Simulation summary

| formula | space group | system | theory | result |
|---|---|---|---|---|
| NaSb | P21/c | (001) surface plane, slab thickness = 5.5 Å | DFT (r2SCAN) | average nearest-neighbor distance ⟨d_NN⟩ 3.017 angstrom; film thickness measured between the outermost atomic centers 4.061 angstrom; shortest interatomic contact 2.874 angstrom |
| InGaSe2 | Pm | - | PET-OMat-S+D3(BJ) (machine-learned potential) | formation energy per atom -0.51 eV atom⁻¹ |
| HfW2Ti5C8 | C2/m | Vac_W^{×} center, 32-atom supercell, referenced to the pure elements | DFT (r2SCAN) | defect formation enthalpy ΔH_f 4.13 eV |
| MgLa2TiO6 | R-3 | (11-20) surface plane, slab thickness = 5.6 Å | DFT (PBEsol) | γ_surf 1.03 J m-2 |